Computed values

BaMg$_5$P$_4$ (P2$_1$/m) was studied in r2SCAN+rVV10, where its magnetic moment equals 0.00 μ_B/atom.
Y$_4$Th$_3$O$_{12}$ (P1) was studied in r2SCAN meta-GGA, where its magnetic moment equals 0.00 μ_B/atom.
K$_2$CaBeF$_6$ (Fm$\bar{3}$m) was studied in r2SCAN0, where its magnetic moment equals 0.00 μ_B/atom.
K$_6$MgSi$_8$ (R$\bar{3}$c) was studied in r2SCAN meta-GGA, where its magnetic moment equals 0.00 μ_B/atom.
Within DFT (PBE), filled skutterudite BaRu$_4$As$_{12}$ is found to have a magnetic moment of 0.00 μ_B/atom.
Within r2SCAN meta-GGA, UGeSe (P4/nmm) is found to have a magnetic moment of 0.00 μ_B/atom.
Within r2SCAN meta-GGA, FeZrF6 (C2/m) is found to have a magnetic moment of 0.00 μ_B/atom.
Within DFT (PBE), Sc2CoSi2 (C2/m) is found to have a magnetic moment of 0.00 μ_B/atom.
Li2BaGeS4 (I-42m) was studied in r2SCANh, where its magnetic moment equals 0.00 μ_B/atom.
Within r2SCAN meta-GGA, La$_3$BN$_2$(CN$_2$)$_3$ (P2/m) is found to have a magnetic moment of 0.00 μ_B/atom.
CsSnBi (Imm2) was studied in PBE0, where its magnetic moment equals 0.00 μ_B/atom.
Within DFT (PBE), Hf4Ir7Si6 (Im-3m) is found to have a magnetic moment of 0.00 μ_B/atom.
Within r2SCAN+rVV10, KNbS2 (P63/mmc) is found to have a magnetic moment of 0.00 μ_B/atom.
Within r2SCAN meta-GGA, SrCo$_3$O$_5$ (Cmcm) is found to have a magnetic moment of 0.00 μ_B/atom.
Within r2SCAN meta-GGA, Na2MgH4 (Pbam) is found to have a magnetic moment of 0.00 μ_B/atom.
Within r2SCAN+rVV10, CoAsP$_2$ (Immm) is found to have a magnetic moment of 0.00 μ_B/atom.